| Crystal | System | Theory | Remark | Result |
|---|---|---|---|---|
| Cl incorporated on the Si sublattice at the CoSi2/3C-SiC coincidence interface (both crystals (111)-oriented and Si-terminated) | on the most open Si position, 1 solute per 1.10 nm², 9:13 surface-cell ratio, 13.9° in-plane rotation, SiC under 1.5% and 1.5% strain | r²SCAN | not checked against measurements; an idealized interface, with no sites tried inside the SiC | segregation energy relative to a substitutional site in bulk CoSi2 (negative = favorable segregation) -1.65 eV |
| rock-salt MgO supercell with 1 of its 16 Mg atoms replaced by Be | (111) film at -2% biaxial strain, space group Cm, pseudocubic axes a ≤ b ≤ c | GGA-PBEsol | the same calculation in r2SCAN+rVV10 missed its lab check; r2SCAN+rVV10 missed a lab check of how strain shifts anatase's soft mode | soft-mode frequency ω_s in the a direction 407 cm⁻¹; soft phonon frequency for polarization along b 407 cm⁻¹; soft TO mode frequency for E ∥ c 369 cm⁻¹; relative weight of the soft mode in the phonon part of the permittivity (E ∥ a) 0.10; relative weight of the soft mode in the phonon part of the permittivity (E ∥ b) 0.10; soft-mode share of the c-axis lattice permittivity 0.14 |